[HISS] an As dangling bond (backed by one As, one Ga and one In) with O in place of the As near the interface of Al2O3 on As-terminated In0.5Ga0.5As(001), 1.3 Å into the In0.5Ga0.5As from interface 2, the lower As-terminated (001) face of In0.5Ga0.5As against Al2O3 (remark: one site in one model; the defect moves or rebonds away from this site; the same calculation in HSE06 missed its lab check): transition level above valence band of In0.5Ga0.5As (0/-1) = 0.18 eV, transition level above valence band of In0.5Ga0.5As (-1/-2) = 0.77 eV
[HSE06] V_Ga close to the coherent In0.5Ga0.5As/InP(001) heterointerface, In0.5Ga0.5As strained to InP, depth 8.1 Å in In0.5Ga0.5As from interface 1, 4 As nearest neighbours (remark: one site in one model; one charge is only metastable; the defect moves or rebonds away from this site; not converged with the cell's size; this method missed its lab check): transition level above valence band of In0.5Ga0.5As (+3/+1) = -0.20 eV, transition level below conduction band of In0.5Ga0.5As (+3/+1) = 0.71 eV, transition level above valence band of InP (+3/+1) = 0.26 eV, transition level below conduction band of InP (+3/+1) = 1.06 eV, transition level above valence band of In0.5Ga0.5As (+2/+1) = -0.55 eV, transition level below conduction band of In0.5Ga0.5As (+2/+1) = 1.07 eV